| Compound | Space group | Case | Functional | Remark | Sc–O nearest-neighbour bond length for charge -1 [Å] | Δr(Sc) from the lattice site, q = -1 [Å] |
|---|---|---|---|---|---|---|
| MgAl2O4 spinel | Fd-3m | Sc on Al's site | DD-RSH-CAM | this charge state isn't settled | 2.13 | 0.00 |